DFT results

* TiNbN$_{2}$ (space group P4/mmm, no. 123), uniaxially strained by -2% along [100]: PBE unit-cell parameter c 4.333 Å, calculated density 6.894 g/cm3, nearest-neighbor distance averaged over all atoms 2.166 Å, shortest Nb nearest-neighbour distance 2.166 Å, d$_{max}$ from Nb to its first coordination shell 2.167 Å, average Poisson strain 0.650 %
* RuCuAl$_{2}$ (space group P4/mmm, no. 123), -3% (100) biaxial strain: PBE unit-cell parameter c 5.550 Å, calculated density 6.940 g/cm3, nearest-neighbor distance averaged over all atoms 2.569 Å, shortest Al nearest-neighbour distance 2.561 Å, d$_{max}$ from Al to its first coordination shell 3.166 Å, lattice strain perpendicular to the (100) planes 3.160 %
* InGaAlP3 (space group P3m1), -1% biaxial strain in the (10-10) plane: PBEsol unit-cell parameter c 19.22 Å, calculated density 3.897 g/cm3, nearest-neighbor distance averaged over all atoms 2.371 Å, shortest In nearest-neighbour distance 2.472 Å, d$_{max}$ from In to its first coordination shell 2.526 Å, lattice strain perpendicular to the (10$\bar{1}$0) planes 0.712 %
* Nb$_{2}$WMo$_{2}$ (space group I4/mmm, no. 139), uniaxially strained by -3% along [100]: PBE unit-cell parameter c 16.32 Å, calculated density 11.35 g/cm3, nearest-neighbor distance averaged over all atoms 2.757 Å, shortest Nb nearest-neighbour distance 2.770 Å, d$_{max}$ from Nb to its first coordination shell 3.367 Å, average Poisson strain 0.808 %
* GaP (space group P6$_{3}$/mmc, no. 194): rev-vdW-DF2 (remark: doubtful) unit-cell parameter c 7.470 Å
* Ti$_{5}$CoSb$_{2}$ (space group I4/mcm, no. 140), +3% (100) biaxial strain: PBE unit-cell parameter c 5.219 Å, calculated density 6.222 g/cm3, nearest-neighbor distance averaged over all atoms 2.634 Å, shortest Co nearest-neighbour distance 2.582 Å, d$_{max}$ from Co to its first coordination shell 2.609 Å, lattice strain perpendicular to the (100) planes -2.099 %
* AsBrNi2 (space group P-4m2, No. 115), +2.4% uniaxial deformation along [100]: PBEsol unit-cell parameter c 6.634 Å, calculated density 6.255 g/cm3, nearest-neighbor distance averaged over all atoms 2.302 Å, shortest Ni nearest-neighbour distance 2.259 Å, d$_{max}$ from Ni to its first coordination shell 2.418 Å, average Poisson strain -0.534 %
* Ti$_{2}$CN (space group P4/mmm, no. 123), uniaxially strained by +2% along [100]: PBEsol unit-cell parameter c 4.235 Å, calculated density 5.214 g/cm3, nearest-neighbor distance averaged over all atoms 2.117 Å, shortest Ti nearest-neighbour distance 2.117 Å, d$_{max}$ from Ti to its first coordination shell 2.140 Å, average Poisson strain -0.410 %
* Nb$_{5}$C$_{2}$N$_{3}$ (space group R$\bar{3}$m, no. 166), -1% (10$\bar{1}$0) biaxial strain: PBE unit-cell parameter c 38.41 Å, calculated density 8.094 g/cm3, nearest-neighbor distance averaged over all atoms 2.194 Å, shortest C nearest-neighbour distance 2.176 Å, d$_{max}$ from C to its first coordination shell 2.192 Å, lattice strain perpendicular to the (10$\bar{1}$0) planes 0.799 %
* Ba3TaTi2O9 (space group P4/mmm), -3% uniaxial strain along [100]: PBE unit-cell parameter c 12.42 Å, calculated density 6.890 g/cm3, nearest-neighbor distance averaged over all atoms 2.158 Å, shortest O nearest-neighbour distance 1.972 Å, d$_{max}$ from O to its first coordination shell 2.216 Å, average Poisson strain 0.850 %
* gamma-TiAl (space group P4/mmm), +1.2% biaxial strain in the (100) plane: PBEsol unit-cell parameter c 4.089 Å, calculated density 3.880 g/cm3, nearest-neighbor distance averaged over all atoms 2.771 Å, shortest Ti nearest-neighbour distance 2.771 Å, d$_{max}$ from Ti to its first coordination shell 2.846 Å, lattice strain perpendicular to the (100) planes -0.789 % [measured: TiAl (tetragonal P4/mmm): a = 2.826, c = 4.074 Å (phase in multiphase Dy-doped Ti-Al alloy, XRD Rietveld refinement); unstrained TiAl (L1_0, P4/mmm): density = 3.89 g/cm³]
* Ge$_{5}$SiN$_{8}$ (space group R$\bar{3}$m, no. 166), -2% (10$\bar{1}$0) biaxial strain: PBEsol unit-cell parameter c 13.81 Å, calculated density 6.373 g/cm3, nearest-neighbor distance averaged over all atoms 1.885 Å, shortest Ge nearest-neighbour distance 1.840 Å, d$_{max}$ from Ge to its first coordination shell 1.989 Å, lattice strain perpendicular to the (10$\bar{1}$0) planes 0.977 %
* NaLiGa2Te4 (space group P-421m): PBEsol (remark: doubtful) unit-cell parameter c 11.05 Å
* Ni6BSi2 (space group P-62m), -0.8% biaxial strain in the (10-10) plane: PBEsol unit-cell parameter c 2.791 Å, calculated density 7.787 g/cm3, nearest-neighbor distance averaged over all atoms 2.201 Å, shortest Si nearest-neighbour distance 2.319 Å, d$_{max}$ from Si to its first coordination shell 2.355 Å, lattice strain perpendicular to the (10$\bar{1}$0) planes 0.879 % [measured: unstrained Ni6BSi2 (Fe2P type (C22), P-62m): a = 6.105, c = 2.875 Å]
* ZrWN2 (space group P-6), -0.5% biaxial strain in the (10-10) plane: PBE unit-cell parameter c 5.850 Å, calculated density 10.66 g/cm3, nearest-neighbor distance averaged over all atoms 2.103 Å, shortest N nearest-neighbour distance 2.009 Å, d$_{max}$ from N to its first coordination shell 2.260 Å, lattice strain perpendicular to the (10$\bar{1}$0) planes 0.375 %
* Mg$_{3}$Li$_{2}$Au (space group P$\bar{3}$m1, no. 164), +0.75% (10$\bar{1}$0) biaxial strain: PBEsol unit-cell parameter c 5.777 Å, calculated density 4.348 g/cm3, nearest-neighbor distance averaged over all atoms 2.788 Å, shortest Li nearest-neighbour distance 2.753 Å, d$_{max}$ from Li to its first coordination shell 3.439 Å, lattice strain perpendicular to the (10$\bar{1}$0) planes -0.352 %
* KBiO$_{2}$ (space group P4mm, no. 99): PBE+D3(BJ) (remark: doubtful) unit-cell parameter c 3.872 Å
* Cu$_{2}$AlGaO$_{4}$ (space group P$\bar{3}$m1, no. 164), -2.4% (10$\bar{1}$0) biaxial strain: PBE unit-cell parameter c 11.23 Å, calculated density 5.686 g/cm3, nearest-neighbor distance averaged over all atoms 1.863 Å, shortest Ga nearest-neighbour distance 1.966 Å, d$_{max}$ from Ga to its first coordination shell 2.003 Å, lattice strain perpendicular to the (10$\bar{1}$0) planes 1.728 %
* MgHgZn2Te4 (space group P-4m2), -2.25% uniaxial strain along [100]: PBE unit-cell parameter c 12.99 Å, calculated density 5.592 g/cm3, nearest-neighbor distance averaged over all atoms 2.719 Å, shortest Zn nearest-neighbour distance 2.675 Å, d$_{max}$ from Zn to its first coordination shell 2.701 Å, average Poisson strain 0.656 %
* In$_{4}$PBi$_{3}$ (space group Amm2, no. 38), uniaxially strained by +1% along [010]: LDA unit-cell parameter c 8.826 Å, calculated density 8.821 g/cm3, nearest-neighbor distance averaged over all atoms 2.866 Å, shortest P nearest-neighbour distance 2.677 Å, average Poisson strain -0.476 %
* CuHFCl (space group R3m, no. 160), +1% (0001) biaxial strain: PBE+D3(BJ) (remark: doubtful) unit-cell parameter c 16.20 Å
* BaCrSb$_{2}$ (space group I4/mmm, no. 139), uniaxially strained by +1.2% along [100]: PBE unit-cell parameter c 24.88 Å, calculated density 5.917 g/cm3, nearest-neighbor distance averaged over all atoms 3.042 Å, shortest Sb nearest-neighbour distance 2.744 Å, d$_{max}$ from Sb to its first coordination shell 3.125 Å, average Poisson strain -0.404 %
* Ti$_{4}$HfCN$_{4}$ (space group R3m, no. 160), uniaxially strained by -1% along [11$\bar{2}$0]: PBE unit-cell parameter c 37.45 Å, calculated density 7.186 g/cm3, nearest-neighbor distance averaged over all atoms 2.143 Å, shortest Hf nearest-neighbour distance 2.228 Å, d$_{max}$ from Hf to its first coordination shell 2.257 Å, average Poisson strain 0.232 %
* BaCaF$_{4}$ (space group R$\bar{3}$m, no. 166), +1.5% (11$\bar{2}$0) biaxial strain: PBEsol unit-cell parameter c 20.26 Å, calculated density 4.233 g/cm3, nearest-neighbor distance averaged over all atoms 2.413 Å, shortest Ba nearest-neighbour distance 2.601 Å, d$_{max}$ from Ba to its first coordination shell 2.687 Å, lattice strain perpendicular to the (11$\bar{2}$0) planes -1.787 %
* PtSeTe (space group P3m1), -1.2% biaxial strain in the (10-10) plane: rev-vdW-DF2 unit-cell parameter c 4.984 Å, calculated density 9.986 g/cm3, nearest-neighbor distance averaged over all atoms 2.616 Å, shortest Se nearest-neighbour distance 2.594 Å, d$_{max}$ from Se to its first coordination shell 2.609 Å, lattice strain perpendicular to the (10$\bar{1}$0) planes 0.891 %
* NbCrSe2 (space group P-6m2), -1% biaxial strain in the (10-10) plane: PBEsol (remark: not the ground state) unit-cell parameter c 8.171 Å, calculated density 6.272 g/cm3, nearest-neighbor distance averaged over all atoms 2.454 Å, shortest Nb nearest-neighbour distance 2.557 Å, d$_{max}$ from Nb to its first coordination shell 2.565 Å, lattice strain perpendicular to the (10$\bar{1}$0) planes 0.543 %
* Au2ZnGeS4 (space group I-42m), at 6 GPa: PBEsol (remark: doubtful) unit-cell parameter c 11.54 Å
* Pt2In3Ga (space group P-4m2), +2% uniaxial strain along [100]: PBE unit-cell parameter c 6.335 Å, calculated density 10.34 g/cm3, nearest-neighbor distance averaged over all atoms 2.731 Å, shortest Pt nearest-neighbour distance 2.693 Å, d$_{max}$ from Pt to its first coordination shell 2.820 Å, average Poisson strain -0.816 %
* W$_{3}$MoTe$_{8}$ (space group P$\bar{6}$m2, no. 187), uniaxially strained by +1.2% along [11$\bar{2}$0]: rev-vdW-DF2 unit-cell parameter c 28.13 Å, calculated density 9.011 g/cm3, nearest-neighbor distance averaged over all atoms 2.733 Å, shortest W nearest-neighbour distance 2.734 Å, d$_{max}$ from W to its first coordination shell 2.743 Å, average Poisson strain -0.245 %
* MgSnO$_{2}$ (space group P4$_{2}$mc, no. 105): r²SCAN (remark: doubtful) unit-cell parameter c 9.482 Å
* SiO$_{2}$ (space group I$\bar{4}$m2, no. 119), -0.75% (100) biaxial strain: PBEsol unit-cell parameter c 12.08 Å, calculated density 1.586 g/cm3, nearest-neighbor distance averaged over all atoms 1.620 Å, shortest Si nearest-neighbour distance 1.613 Å, d$_{max}$ from Si to its first coordination shell 1.631 Å, lattice strain perpendicular to the (100) planes 0.603 % [measured: unstrained SiO2 (amorphous, fused quartz glass): density = 2.2 g/cm³ (293 K)]
* InAlO3 (space group R3m), -2.25% biaxial strain in the (10-10) plane: PBE unit-cell parameter c 17.74 Å, calculated density 5.741 g/cm3, nearest-neighbor distance averaged over all atoms 1.930 Å, shortest Al nearest-neighbour distance 1.866 Å, d$_{max}$ from Al to its first coordination shell 1.910 Å, lattice strain perpendicular to the (10$\bar{1}$0) planes 2.157 %